We ran PBEsol ΔSCF on r2SCAN+rVV10 geometries on a surface Cu atom (bonded to 9 Cu, and to O of the adsorbate; level with the adsorbate-free surface's top heavy atom; one of 2 alike) beside intact adsorbed W(CO)6 on bare Cu(111) (coverage 1.14 per nm²) (remark: its lab check passed, but had no case like this; at best metastable, as a reacted form is lower) and found that its core-level Cu 2p3/2 binding energy (from the Fermi level, calibrated to one measured line) is 932.63 eV and its core-level Cu 2p3/2 binding-energy shift (relative to the substrate's own line) is -0.19 eV.